DFT results

1. ScMnSi (P-62m): r2SCAN crystal density 4.30 g/cm^3, formation energy with respect to competing phases 15 meV per atom, cohesion energy 4.64 eV atom⁻¹, D(EF) 0.71 per eV per atom; vs experimental value: density 4.44 g/cm³ (Fe2P type, X-ray density, X-ray diffraction)
2. MnBeGe (P63/mmc): r2SCAN+rVV10 crystal density 5.96 g/cm^3, formation energy with respect to competing phases 162 meV per atom, cohesion energy 3.82 eV atom⁻¹, D(EF) 0.19 per eV per atom
3. ZnMoO4 (P2/c): r2SCAN+D4 crystal density 5.78 g/cm^3, formation energy with respect to competing phases -42 meV per atom; vs experimental value: ZnMoO4 (P-1): density 4.34 g/cm³
4. GdPt2Si2 (P4/nmm): r2SCAN+rVV10 crystal density 11.68 g/cm^3, formation energy with respect to competing phases -71 meV per atom, cohesion energy 6.39 eV atom⁻¹, D(EF) 0.44 per eV per atom
5. Na5AuSb2 (P63/mmc), nonmagnetic calculation: r2SCAN crystal density 3.96 g/cm^3, cohesion energy 2.28 eV atom⁻¹
6. CsCu3O4 (P4/mmm): r2SCAN+rVV10 crystal density 4.61 g/cm^3, formation energy with respect to competing phases 58 meV per atom, cohesion energy 3.99 eV atom⁻¹
7. AgNiFeF6 (P42/mmc): r2SCAN+U crystal density 4.65 g/cm^3
8. Na2CuSiO4 (P42/m): r2SCAN crystal density 3.39 g/cm^3, formation energy with respect to competing phases 103 meV per atom, cohesion energy 4.77 eV atom⁻¹
9. Na2NiF4 (P21/c): r2SCAN+U crystal density 3.44 g/cm^3, formation energy with respect to competing phases 19 meV per atom
10. CoPt3Sn2Se12 (P2/m): r2SCAN+rVV10 crystal density 7.64 g/cm^3, formation energy with respect to competing phases 29 meV per atom, cohesion energy 3.90 eV atom⁻¹, D(EF) 0.22 per eV per atom
11. Na2MgGe (Cmcm): PBE crystal density 2.22 g/cm^3, formation energy with respect to competing phases 74 meV per atom, cohesion energy 1.93 eV atom⁻¹, D(EF) 0.06 per eV per atom
12. Ni3Ga (Fm-3m), no spin: r2SCAN crystal density 9.22 g/cm^3, cohesion energy 4.42 eV atom⁻¹, D(EF) 0.702 per eV per atom
13. TlReO4 (I41/amd): r2SCAN crystal density 6.01 g/cm^3, cohesion energy 5.08 eV atom⁻¹; vs experimental value: TlReO4 (phase not stated): density 6.89 g/cm³
14. K4AsI (I41/amd): r2SCAN crystal density 2.23 g/cm^3, formation energy with respect to competing phases 13 meV per atom, cohesion energy 2.12 eV atom⁻¹
15. Lu3O4I (Cmcm): PBE crystal density 8.67 g/cm^3, formation energy with respect to competing phases 30 meV per atom, cohesion energy 6.44 eV atom⁻¹
16. CaAl2Ge2 (P-3m1): r2SCAN crystal density 3.69 g/cm^3, formation energy with respect to competing phases -118 meV per atom, cohesion energy 3.89 eV atom⁻¹, D(EF) 0.05 per eV per atom
17. Zn2(NH3)H(BH4)2(NH2) (Cm): PBE crystal density 1.56 g/cm^3, formation energy with respect to competing phases 94 meV per atom, cohesion energy 3.01 eV atom⁻¹
18. ScCr2N3 (P-3m1): r2SCAN+rVV10 crystal density 5.53 g/cm^3, cohesion energy 5.72 eV atom⁻¹
19. C2N2Cl4 (P21/c): r2SCAN+rVV10 crystal density 2.09 g/cm^3, formation energy with respect to competing phases 342 meV per atom, cohesion energy 3.65 eV atom⁻¹
20. Na2PtH6 (Fm-3m): r2SCAN crystal density 4.30 g/cm^3, formation energy with respect to competing phases -87 meV per atom, cohesion energy 2.86 eV atom⁻¹
21. KNaO (P4/nmm): r2SCAN+U crystal density 2.67 g/cm^3, formation energy with respect to competing phases 2 meV per atom
22. Pd5InSe (P4/mmm): r2SCAN crystal density 10.41 g/cm^3, formation energy with respect to competing phases 1 meV per atom, cohesion energy 4.04 eV atom⁻¹, D(EF) 0.46 per eV per atom
23. orthorhombic perovskite NaCoF3: PBE crystal density 3.78 g/cm^3, formation energy with respect to competing phases -13 meV per atom, cohesion energy 4.06 eV atom⁻¹
24. BeB2O4 (I-4): r2SCAN crystal density 3.25 g/cm^3, cohesion energy 6.58 eV atom⁻¹
25. CsAg2As (I41/amd): r2SCAN crystal density 5.04 g/cm^3, cohesion energy 2.54 eV atom⁻¹
26. Sr2NiSiO5 (P4/mmm): r2SCAN crystal density 5.67 g/cm^3, formation energy with respect to competing phases 274 meV per atom, cohesion energy 5.56 eV atom⁻¹
27. Ba2VF6 (I4/mmm): r2SCAN+U crystal density 5.24 g/cm^3, formation energy with respect to competing phases 12 meV per atom
28. Dy2CoMnO6 (P21/m): r2SCAN crystal density 8.20 g/cm^3, formation energy with respect to competing phases 19 meV per atom
29. LiMnPtSi (F-43m): r2SCAN crystal density 8.79 g/cm^3, formation energy with respect to competing phases 21 meV per atom, cohesion energy 4.42 eV atom⁻¹, D(EF) 0.15 per eV per atom
30. Bi2O3 (P-3m1): PBEsol crystal density 10.21 g/cm^3; vs experimental value: Bi2O3 (α (bismite), P21/c): density 9.371 g/cm³ (298 K, X-ray density)
31. Gd2NiSi2 (Amm2): r2SCAN crystal density 7.08 g/cm^3, formation energy with respect to competing phases 16 meV per atom, cohesion energy 5.20 eV atom⁻¹, D(EF) 0.54 per eV per atom
32. AlH3TeO6 (P63): r2SCAN+rVV10 crystal density 4.02 g/cm^3, formation energy with respect to competing phases 57 meV per atom, cohesion energy 4.34 eV atom⁻¹